Simulation summary

formula	system	theory	remark	shortest bond length Si-O [Å]	longest bond length Si-O [Å]	bond length Si-O (to the surface) [Å]	height above the adsorbate-free surface's top heavy atom [Å]
hydroxylated monoclinic ZrO2(-111), with 4.5 bridging OH per nm²	Si atom (bonded to 4 O, and to O of the surface) of intact adsorbed Si(OEt)4, coverage 0.75 per nm²	r²SCAN+rVV10	a bond of the surface opens	1.69	1.78	1.74	0.9